Simulation summary

Nb₆RuIn (No. 200), neutral v_{Ru}, 32-atom host supercell by r²SCAN → N(E) within ~0.4 eV of EF 0.865 states/eV per atom